We ran DFT-r2SCAN on C$_2$Cl$_5$Pr$_4$ (space group #71) and found that its resistivity times mean free path along worst axis is 571 ×10⁻¹⁶ Ω m².
When Ba2Sr3Bi3 (space group P63/mcm) is calculated with r2SCAN+rVV10, the resistivity times mean free path along worst axis is 493 ×10⁻¹⁶ Ω m² and the spin polarisation of current is -12 %.
We ran DFT-r2SCAN on IrNi$_{14}$Zn (space group #38) and found that its resistivity times mean free path along worst axis is 11.6 ×10⁻¹⁶ Ω m² and its spin polarisation of current is 48 %.
We ran DFT-r2SCAN on InPt$_2$Sc$_2$ (space group #71) and found that its resistivity times mean free path along worst axis is 44.5 ×10⁻¹⁶ Ω m².
We ran DFT-r2SCAN on In$_2$Ir$_2$MgRhY$_3$ (space group #38) and found that its resistivity times mean free path along worst axis is 29.7 ×10⁻¹⁶ Ω m².
We ran DFT-r2SCAN on Co2Ni6Cu3 (space group R-3m) and found that its resistivity times mean free path along worst axis is 14.0 ×10⁻¹⁶ Ω m² and its spin polarisation of current is 36 %.
We ran r2SCAN+rVV10 on LaSb$_3$Zr (space group #57) and found that its resistivity times mean free path along worst axis is 131 ×10⁻¹⁶ Ω m².
We ran DFT-r2SCAN on La4Ga3 (space group R-3m) and found that its resistivity times mean free path along worst axis is 21.8 ×10⁻¹⁶ Ω m².
We ran DFT-r2SCAN on B$_4$Co$_4$Ho (space group #137) and found that its resistivity times mean free path along worst axis is 49.8 ×10⁻¹⁶ Ω m².
When Cr$_2$Si$_6$V (space group #21) is calculated with DFT-r2SCAN, the resistivity times mean free path along worst axis is 62.8 ×10⁻¹⁶ Ω m² and the spin polarisation of current is -93 %.
When Cu$_2$P$_2$Sc (space group #164) is calculated with DFT-r2SCAN, the resistivity times mean free path along worst axis is 12.5 ×10⁻¹⁶ Ω m².
When AuSb2 (space group Pnnm) is calculated with r2SCAN+rVV10, the resistivity times mean free path along worst axis is 19.1 ×10⁻¹⁶ Ω m².
We ran DFT-r2SCAN on Ga$_2$Sn$_3$ (space group #167) and found that its resistivity times mean free path along worst axis is 12.1 ×10⁻¹⁶ Ω m².
When BaRu$_2$Sb$_2$ (space group #139) is calculated with r2SCAN+rVV10, the resistivity times mean free path along worst axis is 31.3 ×10⁻¹⁶ Ω m².
When N$_3$S$_3$Sc$_2$Zr$_4$ (space group #15) is calculated with DFT-r2SCAN, the resistivity times mean free path along worst axis is 32.3 ×10⁻¹⁶ Ω m².
We ran DFT-r2SCAN on Sr2Ag5Zn12 (space group R-3m) and found that its resistivity times mean free path along worst axis is 16.7 ×10⁻¹⁶ Ω m².